Calculated properties

- MgZnSe2 [R3m], (11-20) surface, ending in MgZnSe2 over MgZnSe2: r²SCAN+rVV10 Δz of surface Mg (positive away from the slab center) -0.30 Å, Δz of surface Zn (positive away from the slab center) -0.55 Å
- YbCuSi [P63/mmc], (0001) surface, ending in half a plane of Yb over CuSi: r2SCAN Δz of surface Yb (positive away from the slab center) -0.27 Å
- (011)-oriented Fe3Ni2 surface [Immm, orthorhombic], top layer Ni, then Fe: r2SCAN Δz of surface Ni (positive away from the slab center) -0.10 Å
- Ge2TeSe [R-3m], (10-14) surface, ending in Ge2TeSe over Ge2TeSe: r2SCAN Δz of surface Ge (positive away from the slab center) -0.10 Å, Δz of surface Te (positive away from the slab center) 0.13 Å, Δz of surface Se (positive away from the slab center) -0.02 Å
- (001)-oriented ScNiSi surface [Pnma, orthorhombic], top layer Sc, then Si: r2SCAN Δz of surface Sc (positive away from the slab center) -0.20 Å
- (010)-oriented alpha-Ga4GeO8 surface, top layer Ga4GeO8, then Ga4GeO8: r2SCAN Δz of surface Ga (positive away from the slab center) -0.22 Å, Δz of surface Ge (positive away from the slab center) -0.37 Å
- (0001)-oriented α-Dy surface, top layer Dy, then Dy: r2SCAN Δz of surface Dy (positive away from the slab center) -0.08 Å
- (111)-oriented C9H9ClCuN5 surface [P-1, triclinic], top layer H, then CHCl: r²SCAN+rVV10 Δz of surface H (positive away from the slab center) 0.19 Å
- (001)-oriented LiPrO2 surface [P21/c, monoclinic], top layer O, then LiPrO: r2SCAN Δz of surface O (positive away from the slab center) -0.26 Å
- (112)-oriented ThPt2Ge2 surface [P4/nmm, tetragonal], top layer PtGe, then Th2Pt2Ge2: r2SCAN Δz of surface Ge (positive away from the slab center) -0.01 Å, Δz of surface Pt (positive away from the slab center) -0.40 Å
- (10-12)-oriented SrCa2O3 surface [P-3m1, trigonal], top layer SrCa2O3, then SrCa2O3: r2SCAN Δz of surface O (positive away from the slab center) -0.07 Å, Δz of surface Ca (positive away from the slab center) -0.10 Å, Δz of surface Sr (positive away from the slab center) 0.10 Å
- Sm(SeO3)Cl [Pnma], (010) surface, ending in O over SmSeOCl: r2SCAN Δz of surface O (positive away from the slab center) 0.01 Å